Calculated properties

Ge (germanium), complex formed by interstitial O and Al on a lattice site (O(i)–Al(Ge)), at the measured lattice, charge -1, atom: Al with 1 O at 1.69 Å and 3 Ge at 2.41 to 2.43 Å, part of the defect
functional: HSE06 ΔSCF on r2SCAN geometries
remark: such values missed their lab check, which had only other elements; one k-point can split like atoms by about 0.3 eV
Al 2p binding energy minus that of aluminum substituting for germanium in charge state -1: -0.15 eV

tetragonal GeSi3 (P-4m2), interstitial Cu (Cu(i)), atomically ordered alloy
functional: HSE06 hybrid DFT
remark: a lower state may be missing; a less sure level; may be too deep; less sure for a partly filled d or f shell; this method missed its lab check
ε(+1/0) − Ev: 0.77 eV
Ec − ε(+1/0): 0.16 eV

a-SiO2 with a surface OH coverage of 4.1 per nm², reaction [C2H2N3]* + HfCp(NMe2)3 → NMe2* + [C2H2N3]Hf(C5H5)(NMe2)2 (HfCp(NMe2)3 = (cyclopentadienyl)tris(dimethylamido)hafnium) at a full inhibitor layer of 1,2,4-triazole (bound by triazole + OH* → C2H2N3* + H2O; 3.4 per nm²), surface cell area 1.45 nm²
functional: rev-vdW-DF2//r2SCAN+rVV10
remark: not checked against measurements; one patch of a glass that a learned potential made; the by-product is still bonded; the slab has a lower form
energy of the byproduct-bound intermediate relative to the separated reactants: -0.89 eV

a-HfO2 with a surface OH coverage of 6.7 per nm², reaction O-H* + WCl5 → O-WCl4* + HCl, surface cell area 1.19 nm²
functional: rev-vdW-DF2//r2SCAN+rVV10
remark: r2SCAN+rVV10 missed its lab check on barriers; a higher saddle may lie on the way; one patch of a glass that a learned potential made; other bonds change too; the saddle may be that of another motion
ETS − E(separated reactants): -1.77 eV

polar Pca2₁ phase of ZrO2 with 3.12 cat.% Ni and compensating vacancies on 1.56% of O sites, zero external stress, single Zr31NiO63 SQS cell, concerted ferroelectric switching by O migration across the cation layers via Pbcm
functional: HSE06 on r2SCAN+rVV10 geometries
calculated band-gap energy (at the transition state): 4.43 eV

vacuum-separated ZrO2 (-101) slab containing 8 cation layers and constructed from the monoclinic structure (space group P21/c), under -1.5% biaxial strain, clean surfaces
functional: HSE06 on r2SCAN+rVV10 geometries
remark: not checked against measurements; the k-mesh can miss a band edge
mean IE of the two faces: 7.30 eV
E_vac − E_CBM averaged over both faces: 2.15 eV
calculated band-gap energy (counting any surface states): 5.15 eV

gaseous Ga(vinyl)3, name: trivinylgallium
functional: ωB97X-D3(BJ)
distance between the central Ga atom and a coordinating C atom: 1.952 angstrom
C–Ga–C angle: 120 °

C2H2* dissociation to 2 CH* on the Si/Ti termination of Ti5Si3(0001)
functional: harmonic transition-state theory on RPBE//rev-vdW-DF2
remark: the saddle has no imaginary mode on a rigid slab; its magnetic state may differ from rev-vdW-DF2's; the program warned about an electronic state; the barrier may be too low, as DFT didn't follow the whole path
reactive sticking coefficient at 300 °C (log10): 0.0

gas-phase protolysis MoH2Cp2 + N2H4 → MoH2(NH2NH)Cp + CpH
functional: transition-state theory with Eckart tunneling on PBE0-D3(BJ)//ωB97X-D3(BJ)
remark: the same calculation in ωB97M-V missed its lab check on rates
log10 k at 100 °C (high-pressure limit, k in cm³ molecule⁻¹ s⁻¹): -35.6
log10 k at 200 °C (high-pressure limit, k in cm³ molecule⁻¹ s⁻¹): -31.1
log10 k at 300 °C (high-pressure limit, k in cm³ molecule⁻¹ s⁻¹): -28.2
log10 k at 400 °C (high-pressure limit, k in cm³ molecule⁻¹ s⁻¹): -26.0

4H-SiC (P63mc) with Al on 0.781% of the Si sites (3.8×10²⁰ cm⁻³), periodic array of neutral dopants, site beside 4 C (hexagonal), at the undoped r2SCAN lattice, site symmetry 3m, no spin-orbit coupling
functional: TASK on r2SCAN geometries
remark: not checked against measurements; another form is close in energy, and other methods may prefer it
ΔE on doping of the lowest split VBM level: -0.166 eV
VBM spectral weight (lowest split component): 15 %
energy shift upon doping of the second-lowest component of the split valence band maximum: 0.058 eV
share of the valence-band-edge spectral weight in the second-lowest split level: 84 %

amorphous mixed oxide of indium, gallium and zinc in the atomic proportions 10:1:1, In atom (bonded to 5 O at 2.06 to 2.21 Å) (the highest in coupling of 3 such), quenched, defect-free, sample ID 1
functional: r2SCAN with semicore states
remark: such values missed their lab check, which had only other elements; a learned potential made the glass; the sign means little, as η is near 1
indium-115 quadrupolar coupling C_Q: -272 MHz

amorphous Ga-Zn-O with Ga:Zn = 1:2, Zn atom (bonded to 4 O at 1.91 to 2.08 Å), quenched, defect-free, sample ID 1
functional: HSE06 on r2SCAN geometries
remark: such values missed their lab check; a learned potential made the glass
zinc-67 quadrupolar coupling C_Q: 16.4 MHz

atomic Cl adsorbed on Mo/N-terminated β-Mo2N(001)
functional: detailed balance with unit sticking on optB88-vdW//rev-vdW-DF2
remark: the same calculation in rev-vdW-DF2 missed its lab check on binding energies
lg(k_des/s⁻¹) at T = 200 °C: -30.3
lg(k_des/s⁻¹) at T = 300 °C: -22.6
lg(k_des/s⁻¹) at T = 400 °C: -17.1

A-type lanthanum oxide, complex formed by interstitial H and N substituting for O (H(i)–N(O)), charge 0, at a 6-fold site of O, C3v symmetry, atom: the defect's H, with 1 N and 3 La as neighbours
functional: r2SCAN meta-GGA
highest single-atom vibrational wavenumber with all other atoms frozen: 3279 cm⁻¹
single-atom vibrational frequency along the axis of intermediate stiffness with all other atoms frozen: 806 cm⁻¹
lowest vibrational wavenumber from the single-atom partial Hessian (all other atoms frozen): 792 cm⁻¹

Sn_Ga with added H near the a-HfO2/a-InGaZnO4 interface, d_int = 2.9 Å (in a-InGaZnO4, from interface #1)
functional: r2SCAN meta-GGA
remark: one site in one model; shallow levels aren't counted
lowest-formation-energy charge state across the whole amorphous InGaZnO4 band gap: 2 e

a 5-atom Ta cluster on monolayer WSe2, lowest flat-lying form
functional: r2SCAN+rVV10
remark: the flat form isn't level
shortest intracluster Ta–Ta distance: 2.39 angstrom
shortest interatomic distance to Se in the surface: 2.48 angstrom
total Bader charge of the cluster: 1.57 e
Σm_Hirshfeld over the cluster atoms (spin only): 0.8 Bohr magnetons
cluster–substrate binding energy excluding the relaxation of the detached cluster (positive = bound): 4.53 eV